DFT results

the gas-phase dissociative ionization e⁻ + benzotriazole → C6H4N3 (SMILES c1ccc2c(c1)[N]N=N2) + H⁺ + 2 e⁻ was studied in ωB97M-V//ωB97X-D3(BJ), where its thermochemical onset at 0 K equals 17.92 eV. The point defect Si_Al in α-alumina (direction-averaged, q = +1, n_def = 1e20 cm⁻³, carrier-phonon scattering not included) was studied in HSE06 (partly with r2SCAN force constants) + T-matrix and Boltzmann transport (remark: the same calculation in r2SCAN missed its lab check on dopants that give free carriers), where its κ_lat at 300 K with the defects modeled as pure mass disorder equals 37.3 W m⁻¹ K⁻¹. Within r2SCAN, a Ga atom (bonded to 4 O; 3.54 Å from the defect) at an O vacancy holding two H (charge 0; as two H on metals; the missing O was bonded to 1 In and 2 Ga; nearest metals Ga at 2.0 Å, Ga at 2.0 Å, In at 2.4 Å, Zn at 2.9 Å and Zn at 3.0 Å) in InGaZnO4 in the amorphous state (remark: not checked against measurements; a learned potential made the glass; with the core hole its sign may differ) is found to have a Ga 1s BE shift (initial state only) vs. mean Ga BE of the defect-free film of 0.18 eV and a change in the atom's initial-state Ga 1s binding energy on introducing the defect of 0.04 eV. An O atom (neighbours Zn at 2.10 Å (which has 6 O), In at 2.11 Å (6 O), In at 2.20 Å (5 O), In at 2.28 Å (6 O)) in non-crystalline In–Ga–Zn oxide with [In]:[Ga]:[Zn] = 2:1:2 (sample 4, generated by quenching, no defect introduced, smeared by 1 eV, energy axis anchored to the peak position measured for ZnO) was studied in r2SCAN with half a core hole (remark: such values missed their lab check; a learned potential made the glass), where its oxygen K-edge photoabsorption onset (defined by σ reaching 0.25 Mb) equals 531.17 eV, its E_centroid (O K-edge XAS, 528–548 eV) equals 538.34 eV, its energy position of peak 1 of 5 in the O K-edge X-ray absorption near-edge structure equals 532.7 eV, its hν at the 2nd of 5 O K-edge absorption maxima equals 535.0 eV, its O K-edge XANES peak position (peak 3 of 5) equals 537.1 eV and its E_peak (O K-edge XAS, peak 4 of 5) equals 539.3 eV. The reaction O-[C3H9Si]* + Ru(EtCp)(dmpd) → O-Ru(EtCp)* + [C3H9Si]dmpd (Ru(EtCp)(dmpd) = (2,4-dimethylpentadienyl)(ethylcyclopentadienyl)ruthenium) at a full inhibitor layer of (dimethylamino)trimethylsilane (bound by SiMe3(NMe2) + H* → SiC3H9* + C2H7N; 2.8 per nm²), less one molecule per cell, on amorphous SiO2 with 4.1 OH/nm² (A = 1.45 nm², P = 10 Pa) was studied in transition-state theory on r2SCAN+rVV10 (remark: not checked against measurements; a higher saddle may lie on the way; from a constrained structure, not a true saddle; one patch of a glass that a learned potential made; the slab has a lower form; with estimated vibrations), where its log10(ν / s⁻¹) of the reaction out of the adsorbed state at 250 °C equals 13.4 and its common logarithm of the forward reaction rate coefficient (per second, from the adsorbed state) at 250 °C equals -13.0. the oxidation of the Si-Si bond in the silicon cluster model SiH2(SiH3)-SiH3 by Cl2 in aqueous solution (3 extra explicit waters, c(etchant) = 1 mol/L, oxidation in one step) was studied in LC-ωPBE-D3(BJ)/SMD//B3LYP-D4 (remark: this method missed its lab check; the change with temperature is unreliable), where its base-10 logarithm of the per-bond Eyring rate in s⁻¹ at 80 °C and an etchant concentration of 1 mol L⁻¹ equals -5.3. dicobalt hexacarbonyl tert-butylacetylene adsorbed on bare Si(100), with buckled dimers (p(2×2)) (adsorbed without dissociation, 0.42/nm²) was studied in rev-vdW-DF2//r2SCAN+rVV10 (remark: the same calculation in r2SCAN+rVV10 missed its lab check; partly dissociated, with a bond stretched by over 18%), where its binding energy to the surface (negative if bound) equals -2.08 eV. Within optB88-vdW on rev-vdW-DF2 geometries, an ordered monolayer of the thiol C11H24OS (R-SH → RS* + ½ H2, R = 11-hydroxyundecyl) on bare TiN(100) surface (3.2 molecules per square nanometre, with 2 in the computational cell) (remark: not checked against measurements) is found to have an average reaction energy per adsorbate (uncoated surface and gas as reference, negative = favourable) of -2.56 eV. Within r2SCAN-D4//ωB97X-D3(BJ), the gas-phase dissociative ionization e⁻ + Ru(allyl)Cl(CO) → RuCl(CO)⁺ + allyl + 2 e⁻ (remark: not checked against measurements) is found to have a thermochemical onset at 0 K of 11.84 eV. Within PBE0-D3(BJ)//ωB97X-D3(BJ), the reaction RuCl(CO)(g) + e⁻ → RuCl⁻(g) + CO(g) (remark: not checked against measurements; a ground state's spin is unsure) is found to have a thermochemical onset at 0 K of 0.69 eV. the gas-phase reaction InH2(OEt) → InH3 + MeCHO was studied in ωB97M-V//PBE0-D3(BJ) (remark: not checked against measurements), where its 298 K reaction enthalpy equals 95.2 kJ mol⁻¹, its Gibbs free energy change of the reaction at 298 K and 1 bar equals 54 kJ mol⁻¹, its Gibbs free energy change of the reaction at 500 K and 1 bar equals 24 kJ mol⁻¹ and its Gibbs free energy change of the reaction at 700 K and 1 bar equals -5 kJ mol⁻¹. a 4-atom Cu cluster on hydroxylated monoclinic HfO2(-111), with 2.3 terminal OH and 2.3 bridging OH per nm² (minimum-energy piled-up or vertical arrangement) was studied in r2SCAN+rVV10, where its shortest Cu-Cu internuclear distance in the cluster equals 2.18 Å, its shortest bond length to surface O equals 1.88 Å, its q_B(cluster) equals 0.14 e, its Hirshfeld net spin population N↑ − N↓ of the cluster equals 0.0 μB and its E_adh (vs. isolated cluster at its as-adsorbed geometry, positive if bound) equals 3.41 eV. Within HSE06 (partly with r2SCAN force constants) + T-matrix and Boltzmann transport, Er on Ga's site in wurtzite GaN (space group P63mc) (neutral, 1e20 defects/cm³, averaged over directions) (remark: the same calculation in r2SCAN missed its lab check; from a small supercell, whose images affect the defect strongly) is found to have a lattice thermal conductivity reduction at 300 K of 58 % and an additional thermal resistivity at 300 K of 5.8 m K/kW. Within RPBE ΔSCF on r2SCAN+rVV10 geometries, a C atom (bonded to 3 H and C; one of 2 alike) of intact adsorbed acetylacetone (enol) on Cu(111) (clean surface) (coverage = 1.14/nm2) (remark: not checked against measurements) is found to have a core-level C 1s binding-energy shift (relative to C bonded to 3 H and C in gaseous Hacac, 1.50 Å from its heavy neighbour, after adding the adsorbate-free surface's work function) of -1.22 eV. solid Si6O7Cl10 (SMILES Cl[Si]1(Cl)O[Si](Cl)(Cl)O[Si]2(Cl)O[Si](Cl)(Cl)O[Si](Cl)(Cl)O[Si](Cl)(O1)O2) (2 formula units per primitive cell of the P21/m molecular crystal) was studied in r2SCAN+rVV10//rev-vdW-DF2 (remark: the same calculation in rev-vdW-DF2 missed its lab check on differences between like compounds), where its static sublimation energy without vibrational contributions equals 148.5 kJ mol⁻¹ and its latent heat of sublimation at 298 K, estimated by subtracting 2RT from the static energy equals 143.5 kJ mol⁻¹. The etch step (*N)SiF3 + HF(g) + HF(g) → *NH + HF(g) + SiF4(g) (HF breaking the last Si-N back bond, with a second HF as the proton's relay; once the site has reacted with 2 HF) on amorphous Si3N4 surface with 4.3 F/nm² and 4.3 NH/nm² (at the silicon atom originally bound to fluorine at 1.57, 1.57 and 1.58 Å and to nitrogen at 1.68 Å, with the 1.68 Å bond being cleaved, 1.16 nm² slab model) was studied in HSE06-D3(BJ)//r2SCAN+rVV10 (remark: one patch of a glass that a learned potential made; one site of one small amorphous model; the reference surface relaxed to a lower form; the surface is metastable, as it has a lower form), where its calculated energy gap E_g of the thin slab with its surface states prior to the reaction equals 5.09 eV, its vacuum-referenced highest occupied eigenvalue of the slab prior to the step equals -7.08 eV and its pre-reaction lowest unoccupied energy level of the slab with respect to vacuum equals -2.00 eV. Within scalar-relativistic CCSD(T), an isolated pair of neutral Fe and Cd atoms (lowest electronic state found, head-on collision, by centre-of-mass energy) (remark: not checked against measurements; less sure, as one determinant describes the pair poorly) is found to have a r_min(E = 30 eV) of 1.390 Å. Within r2SCAN+rVV10//rev-vdW-DF2, the reaction MoH2(EtCp)2(g) + 4 chd(g) → Mo(s) + 4 C6H6(g) + 7 C2H4(g) (chd: 1,3-cyclohexadiene) (remark: this method missed its lab check, putting depositions too far uphill) is found to have a reaction energy without zero-point or thermal corrections of 2.10 eV, a reaction free energy at 200 °C with each gas at 1 bar of -2.80 eV, a reaction free energy at 300 °C with each gas at 1 bar of -3.75 eV and a reaction free energy at 400 °C with each gas at 1 bar of -4.69 eV. Within LAK on r2SCAN geometries, a Zn atom (bonded to 4 O at 1.92 to 2.14 Å) in amorphous In-Ga-Zn oxide (In:Ga:Zn = 3:1:2) (defect-free, quenched sample 5) (remark: such values missed their lab check; a learned potential made the glass) is found to have a ⁶⁷Zn quadrupole coupling constant (C_Q) of 27.4 MHz. The mean line of the regular O atoms inside the amorphous Al2O3 in a stack of Al2O3/SiO2 on a (001)-oriented silicon substrate was studied in PBEsol ΔSCF on HSE06 geometries (remark: one small model of the interface; includes this model's interface dipole), where its O 1s binding energy minus its mean inside the amorphous SiO2 on the top side of the channel equals -0.60 eV. The initial uptake of HfCl4 after the inhibitor 1-hexene (100 Pa; a layer with a one-molecule gap in each cell wherever it stays) on pair of bare W(110) and, as its reference, amorphous SiO2 with 4.1 OH/nm² (precursor pressure of 10 Pa) was studied in transition-state theory on r2SCAN+rVV10 (no better than guessing on published processes) (remark: this method missed its lab check on sticking probabilities; first steps on ideal surfaces, not a film's selectivity; one patch of a glass that a learned potential made; the limits are for a further step that takes 1 s or no time; the slab has a lower form; this approach missed its lab check on selectivity; uptake on SiO2 is rough; uptake on W(110) is rough), where its lower limit of the common logarithm of the W(110)-to-SiO2 uptake-rate ratio at 250 °C equals -4.2, its lower limit of the common logarithm of the W(110)-to-SiO2 uptake-rate ratio at 350 °C equals -6.3, its upper limit of log10(R_W(110)/R_SiO2) for uptake at 250 °C equals -0.3 and its upper limit of log10(R_W(110)/R_SiO2) for uptake at 350 °C equals -0.8. Within LC-ωPBE-D3(BJ)/SMD//B3LYP-D4, the aqueous cleavage of the Nb-O bond of NbO(OH)2-ONbO(OH)2 (a cluster model of Nb2O5) by HF with H3O⁺ (3 further explicit waters, etchant at 1 mol/L, its parts already together, an alternative to the lowest path found, a path on which the metal first binds the new group) (remark: this method missed its lab check; the metal has fewer neighbors than in many solids, so may react far more easily than its film; the metal may hold too few waters; ωB97M-V's barriers on metals are below measured ones; forms with a further bridge, which can be much lower, were left out) is found to have a Gibbs free energy of activation ΔG‡ at 25 °C for the greatest climb from the reactants or any previously reached minimum of 52.9 kJ mol⁻¹. Within r2SCAN-D4//ωB97X-D3(BJ), the gas-phase dissociative electron attachment e⁻ + Ge(SiMe3)Cl3 → GeCl3⁻ + SiMe3 (remark: not checked against measurements) is found to have a thermochemical onset at 0 K of -0.53 eV. Within r2SCAN+rVV10, a t-ZrO2 (001) slab in vacuum (P42/nmc, 6 cation layers) (indexing cell 3.6 Å × 3.6 Å × 5.2 Å, H2O uptake of 3 per 26 Å² per side) (remark: not checked against measurements; the film left that phase as it relaxed, and what it became depends on the search; some molecules are loosely bound and turn easily; sensitive to the arrangement of H) is found to have a distance between cation planes 1 and 2, counting from the side with the higher vacuum potential of 2.689 Å, a distance between cation planes 2 and 3, counting from the side with the higher vacuum potential of 2.682 Å, a distance between cation planes 3 and 4, counting from the side with the higher vacuum potential of 2.665 Å, a distance between cation planes 4 and 5, counting from the side with the higher vacuum potential of 2.639 Å and a distance between cation planes 5 and 6, counting from the side with the higher vacuum potential of 2.654 Å.